Calculated properties

crystal  symmetry  case  theory  remark  defect formation energy [eV]
BiSc4Se2  P21/m  neutral missing bismuth atom (v_Bi), 28-atom cell, μ_i = μ_i(pure element)  PET-OMat-S (machine-learned potential)  -  2.60
ordered Sc0.25Ga0.5Al0.25N  P-4m2  neutral missing gallium atom (v_Ga), 32-atom cell, μ_i = μ_i(pure element)  AM05  doubtful: it includes the strain energy of another functional's geometry  6.45
Ba3MnO9Ti2  P-3m1  neutral titanium on the barium site (Ti_Ba) (site 1 of 2), 45-atom cell, μ_i = μ_i(pure element)  GGA-PBEsol  doubtful: the cell's symmetry or starting geometry may have kept it from a lower structure  4.58
ordered TiNbSi1.25Ge0.75  Pm  neutral missing niobium atom (v_Nb) (next to 4 Ge, 2 Nb, 4 Si and 2 Ti), 32-atom cell, μ_i = μ_i(pure element)  PET-OMat-S (machine-learned potential)  -  1.38
Al5W2  P4/mbm  neutral missing tungsten atom (v_W), 42-atom simulation cell, W-rich chemical potentials  GGA-PBEsol  -  1.21
GeIrSr2  Amm2  neutral missing strontium atom (v_Sr) (next to 4 Ge and 3 Ir), 32-atom cell, μ_i = μ_i(pure element)  HSE  doubtful: it includes the strain energy of another functional's geometry  1.96
Ag2Cu3NiSn2  Pmm2  neutral nickel on the silver site (Ni_Ag), 32-atom cell, μ_i = μ_i(pure element)  BLYP  doubtful: it includes the strain energy of another functional's geometry  -0.87
Nb5Ru3  P4/mmm  neutral missing ruthenium atom (v_Ru) (site 1 of 2), 32-atom simulation cell, Ru-rich chemical potentials  GGA-PBEsol  -  2.47